Calculations on a Si dangling bond (backed by three Si, a model of the Pb1 centre) with added S (charge -1; at the interface; nearest its centre are S at 1.0 Å, Si at 1.0 Å and Si at 2.5 Å) in a stack of Si(001) with an overlayer of SiO<sub>2</sub> with PBEsol on HSE06 geometries (remark: atoms' shifts narrowly missed their lab check; one small model of the interface) yield an initial-state Si 2p BE with the defect minus that without it, for one atom 4.0 Å from the defect center of -0.40 eV, a defect-induced initial-state O 1s binding-energy shift for one atom 4.1 Å from the defect center (lower-valued of 2 site types at that distance) of -0.43 eV, an initial-state O 1s BE shift due to the defect for the atom with the higher of 2 distinct values 4.1 Å from its center of -0.37 eV, an initial-state O 1s BE with the defect minus that without it, for one atom 4.2 Å from the defect center of -0.39 eV and an initial-state Si 2p BE with the defect minus that without it, for one atom 4.6 Å from the defect center of -0.29 eV.